crystal & symmetry & system & functional & remark & minimum optical phonon frequency ω_min at the Γ point (imaginary modes negative) [cm-1] \\
\hline
B2NP & #35 & pressurized to 6 GPa & PBE+D3(BJ) & - & -64.73 \\
InB5N6 & #38 & - & GFN1-xTB (tight binding) & doubtful: it relaxed to a cell whose proportions differ from the given one's by over 8% & -359.4 \\
PtPdCo4 intermetallic & #166 & - & EAM (force field) & - & -92.15 \\
indium gallium sulfide (InGaS2) & #123 & - & DFT-PBEsol & - & 68.16 \\